Computed values

## PbSiC2 in R3m, -3% biaxial strain in the (0001) plane, other dimensions held
DFT (PBE) results
mean nearest-neighbour distance: 1.952 Å
min. Si–1NN distance: 1.827 Å
longest center-to-vertex distance in the Si coordination polyhedron: 1.991 Å